Computed values

## BaSb2 (P6/mmm)
PET-MAD-S 1.6 (machine-learned potential) results
remark: without LO-TO splitting
highest-frequency Γ mode without LO–TO splitting: 103 cm^-1

## monoclinic Zn4HfSnO8 (zinc hafnium tin oxide) (P2/m, No. 10)
SevenNet-l3i5 (machine-learned potential) results
remark: without LO-TO splitting
highest-frequency Γ mode without LO–TO splitting: 665 cm^-1

## trigonal GaAlN2 (gallium aluminum nitride) (P3m1, No. 156), ε_[0001] = -1.5%, uniaxial
PET-OMat-S (machine-learned potential) results
remark: without LO-TO splitting
highest-frequency Γ mode without LO–TO splitting: 702 cm^-1

## cubic Ba2TaTiO6 (barium tantalum titanium oxide) (Fm-3m, No. 225)
PBEsol results
remark: without LO-TO splitting
highest-frequency Γ mode without LO–TO splitting: 735 cm^-1

## Cu2GaAlO4 (P-3m1)
r2SCAN results
remark: without LO-TO splitting
highest-frequency Γ mode without LO–TO splitting: 795 cm^-1

## trigonal GaIn3S2Se2 (P3m1, No. 156), under 3 GPa pressure
PET-MAD-S 1.6+D3(BJ) (machine-learned potential) results
remark: without LO-TO splitting
highest-frequency Γ mode without LO–TO splitting: 312 cm^-1

## trigonal HfTiTaN3 (hafnium titanium tantalum nitride) (P-3m1, No. 164)
PET-OMAD-S (machine-learned potential) results
remark: without LO-TO splitting
highest-frequency Γ mode without LO–TO splitting: 594 cm^-1

## tetragonal Sr2SnPbO6 (strontium tin lead oxide) (I4/m, No. 87)
PBEsol results
remark: without LO-TO splitting
highest-frequency Γ mode without LO–TO splitting: 681 cm^-1